DFT results

Re3 on S-deficient monolayer MoS2 (freestanding, one S vacancy per 16 top S sites) (lowest heaped or upright form) was studied in r²SCAN+rVV10, where its minimum Re–Re distance within the cluster equals 2.21 angstrom, its nearest-neighbour distance to surface S equals 2.38 angstrom, its Q_Bader of the cluster equals 0.65 e, its Σm_Hirshfeld over the cluster atoms (spin only) equals 1.2 μ_B and its adhesion energy of the cluster to the support, without cluster relaxation energy (positive = attractive) equals 7.34 eV.

Within r²SCAN+rVV10, Re_2 cluster adsorbed on Ag(111) (lowest flat-lying form) is found to have a minimum Re–Re distance within the cluster of 2.16 angstrom, a nearest-neighbour distance to surface Ag of 2.71 angstrom, a Q_Bader of the cluster of 0.26 e, a Σm_Hirshfeld over the cluster atoms (spin only) of 0.4 μ_B and an adhesion energy of the cluster to the support, without cluster relaxation energy (positive = attractive) of 4.12 eV.

Within r²SCAN+rVV10, Re_3 on low-temperature (α) cristobalite SiO2(101), 4.9 F·nm⁻² (lowest flat-lying form) is found to have a minimum Re–Re distance within the cluster of 2.23 angstrom, a nearest-neighbour distance to surface F of 2.48 angstrom, a Q_Bader of the cluster of 0.16 e, a Σm_Hirshfeld over the cluster atoms (spin only) of 3.0 μ_B and an adhesion energy of the cluster to the support, without cluster relaxation energy (positive = attractive) of 0.74 eV.

a 4-atom Re cluster on Pt(111) (lowest heaped or upright form) was studied in r²SCAN+rVV10 (remark: the program warned about an electronic state), where its minimum Re–Re distance within the cluster equals 2.38 angstrom, its nearest-neighbour distance to surface Pt equals 2.53 angstrom, its Q_Bader of the cluster equals 1.50 e, its Σm_Hirshfeld over the cluster atoms (spin only) equals 1.7 μ_B and its adhesion energy of the cluster to the support, without cluster relaxation energy (positive = attractive) equals 13.30 eV.